First-principles data

Within r²SCAN, Ta3Mn2 in P4/mmm is found to have a density of 14.50 g/cm³, an energy above competing phases of 24 meV/atom, a cohesive energy of 6.15 eV/atom and a states at Fermi level of 0.34 per eV per atom.

Within r²SCAN, Ag2MgGeTe4 in I-4 is found to have a density of 5.35 g/cm³, an energy above competing phases of 4 meV/atom and a cohesive energy of 2.88 eV/atom.

In the lab, SnCaO3 (perovskite type, Pnma) shows a density of 5.572 g/cm³ (X-ray cell volume). Within r²SCAN, cubic SnCaO3 is found to have a density of 5.30 g/cm³, an energy above competing phases of 173 meV/atom and a cohesive energy of 5.10 eV/atom.

Within optB86b-vdW, Ta3Se2 in I4/mmm is found to have a density of 11.99 g/cm³ and a states at Fermi level of 0.42 per eV per atom.

Ba2OTe in P4/nmm was studied in r²SCAN+rVV10, where its density equals 5.48 g/cm³, its energy above competing phases equals -47 meV/atom and its cohesive energy equals 4.97 eV/atom.

In experiments on NaS2 (I-42d), the density is 2.08 g/cm³. NaS2 in I-42d was studied in r²SCAN, where its density equals 2.13 g/cm³, its energy above competing phases equals -11 meV/atom and its cohesive energy equals 3.04 eV/atom.

In3AlCl6 in Cmc21 was studied in r²SCAN+rVV10, where its density equals 3.12 g/cm³, its energy above competing phases equals 42 meV/atom and its cohesive energy equals 3.28 eV/atom.

Within r²SCAN+rVV10, FeSc6As2 in P-62m is found to have a density of 4.44 g/cm³, an energy above competing phases of 24 meV/atom, a cohesive energy of 4.79 eV/atom and a states at Fermi level of 0.77 per eV per atom.